Calculated properties

orthorhombic GaAlPSb [Pmc2_1] was studied in MS2, where its directional harmonic mean hole mass ⟨1/mh*⟩⁻¹ equals 0.257 m₀.
trigonal Li2SrCaSb2 [P-3m1] was studied in TASK, where its directional harmonic mean hole mass ⟨1/mh*⟩⁻¹ equals 0.262 m₀.